{"compound": "PbCl2-type Sb2Zr", "method": "DFT (r2SCAN)", "formation energy [eV/atom]": -0.63}
{"compound": "hexagonal CsIXe34", "space_group": "P-6m2, no. 187", "method": "rev-vdW-DF2", "formation energy [eV/atom]": -0.18}
{"compound": "monoclinic Ca2O8Pd3", "space_group": "C2/m, no. 12", "method": "DFT (r2SCAN)", "formation energy [eV/atom]": -1.44}
{"compound": "tetragonal BaH2ILaO", "space_group": "P4/nmm, no. 129", "method": "r2SCAN+rVV10", "formation energy [eV/atom]": -1.89}
{"compound": "cubic O7Pb2Ru2", "space_group": "Fd-3m, no. 227", "method": "DFT (r2SCAN)", "formation energy [eV/atom]": -1.19}
{"compound": "rhombohedral InSe3Y", "space_group": "R3m, no. 160", "method": "vdW-DF3-opt2", "formation energy [eV/atom]": -1.19}
{"compound": "rhombohedral OSr", "space_group": "R-3m, no. 166", "method": "DFT (r2SCAN)", "formation energy [eV/atom]": -2.94, "experiment": "OSr (Fm-3m): formation enthalpy -592 kJ/mol (298 K)"}
{"compound": "tetragonal Ba4Br2HLu3O7", "space_group": "I4mm, no. 107", "method": "HSEsol", "formation energy [eV/atom]": -2.96}
{"compound": "triclinic Al8CdGa8Mg6MnO32", "space_group": "P1, no. 1", "method": "PBE0", "formation energy [eV/atom]": -2.58}
{"compound": "monoclinic Ge2MgNiO6", "space_group": "C2/c, no. 15", "method": "DFT (r2SCAN)", "formation energy [eV/atom]": -1.96}
{"compound": "orthorhombic CaGa3LaO7", "space_group": "Cmm2, no. 35", "method": "DFT (r2SCAN)", "formation energy [eV/atom]": -2.66}
{"compound": "wurtz-stannite CdGeLi2O4", "method": "hybrid DFT (HSE06)", "formation energy [eV/atom]": -1.83}
{"compound": "monoclinic HfO8Pb3", "space_group": "P2/c, no. 13", "method": "hybrid DFT (HSE06)", "formation energy [eV/atom]": -1.45}
{"compound": "tetragonal FNbO9TiV2", "space_group": "P4/n, no. 85", "method": "r2SCAN+U+rVV10", "formation energy [eV/atom]": -2.75}
{"compound": "tetragonal SeTa3", "space_group": "P42/nbc, no. 133", "method": "r2SCAN+rVV10", "formation energy [eV/atom]": -0.19}
{"compound": "Hg3V2O6", "space_group": "P-1", "method": "r2SCAN+rVV10", "formation energy [eV/atom]": -1.74}